Computed values

Ge(110) with a single hydrogen atom chemisorbed on each first-layer germanium atom, etch step (*Ge)(*GeH)2GeH + H2O(g) + H2O(g) → (*Ge)(*GeH)GeH(OH) + *GeH2 + H2O(g) (H2O breaking the Ge-Ge chain bond, with a second H2O as the proton's relay), 1.36 nm² surface cell; r²SCAN+rVV10; outward dipole moment of the cell at the TS relative to the unreacted surface: 0.10 e Å; Δμ⊥ per cell (outward positive, post-step minus pre-step surface, any gas product gone): -0.15 e Å
α-cristobalite SiO2(101) slab terminated with F at an areal density of 4.9 nm⁻², etch step (*O)2SiF2 + CH3F(g) → (*O)SiF3 + *OCH3 (CH3F breaking the Si-O back bond; once the site has reacted with 1 HF), 1.63 nm² surface cell; r²SCAN+rVV10; outward dipole moment of the cell with the products adsorbed, relative to the unreacted surface: 0.15 e Å
chlorine-passivated Si(100)-2×1 surface with one chlorine atom on each dimer atom, etch step (*Si)2(*SiCl)SiCl + HCl(g) → (*Si)2SiCl2 + *SiHCl (HCl breaking the Si-Si dimer bond; biaxially strained by -2%), 1.14 nm² surface cell; r²SCAN+rVV10; outward dipole moment of the cell at the TS relative to the unreacted surface: -0.14 e Å; Hirshfeld charge at the saddle point on the Cl atom taking part in the reaction: -0.20 e; Hirshfeld charge at the saddle point on the H atom taking part in the reaction: -0.04 e; outward dipole moment of the cell with the products adsorbed, relative to the unreacted surface: 0.01 e Å
AlN(10-10), with one F on each top Al and one H on each top N, etch step *AlF + *N + HF(g) + HF(g) → *AlF-F + *N-H + HF(g) (HF splitting its H-F bond over AlF and N, with a second HF as the proton's relay), 0.93 nm² cell; r²SCAN+rVV10; Δμ⊥ per cell (outward positive, post-step minus pre-step surface, any gas product gone): 0.02 e Å
otherwise H-covered Si(001)-2×1, reaction SnCl2(g) → SnCl2* (addition to dangling bonds; the Sn atom bridges the two sites) at the two atoms of one dimer (bare Ge and bare Ge), 2.36 nm² cell; r²SCAN+rVV10; change in the cell's outward dipole (with the products adsorbed, from the surface before the step): -0.49 e Å
H-covered diamond(111), neutral Sn atom on C's site, 0.88 nm² supercell; r²SCAN+rVV10 (remark: includes a rearrangement of the surface); change in the cell's outward dipole (with Sn in the top atomic layer, from the slab with Sn in the eighth atomic layer): 0.06 e Å; change in the cell's outward dipole (with Sn in the second atomic layer, from the slab with Sn in the eighth atomic layer): 0.10 e Å; change in the cell's outward dipole (with Sn in the third atomic layer, from the slab with Sn in the eighth atomic layer): 0.01 e Å; change in the cell's outward dipole (with Sn in the fourth atomic layer, from the slab with Sn in the eighth atomic layer): -0.03 e Å
β-Si3N4(0001) with surface group densities of 6.0 nm⁻² for NH2 and 6.0 nm⁻² for NH, etch step (*N)2(*NH)SiF + H2O(g) → (*N)2SiF(OH)···*NH2 (H2O adding across the Si-N back bond (to *NH); biaxially strained by -4%), 1.38 nm² surface cell; r²SCAN+rVV10; outward dipole moment of the cell with the products adsorbed, relative to the unreacted surface: 0.04 e Å
(000-1) face of 4H-SiC terminated by hydrogen, reaction SiH3(g) + H* → SiH4(g) (abstraction by a radical) at a surface C atom, 0.98 nm² supercell; r²SCAN+rVV10; outward dipole moment of the cell at the transition state relative to the unreacted surface: -0.16 e Å; outward dipole of the supercell after the reaction and removal of any gaseous by-product, minus that of the pre-reaction surface: -0.05 e Å
monolayer MoS2, with one top S in 16 missing, etch step Cl2(g) → Cl (held as an anion, near the surface but with no covalent bond to it) + Cl (on 3 Mo) (Cl2 breaking its Cl-Cl bond), 1.40 nm² surface cell; r²SCAN+rVV10; outward dipole moment of the cell with the products adsorbed, relative to the unreacted surface: -0.73 e Å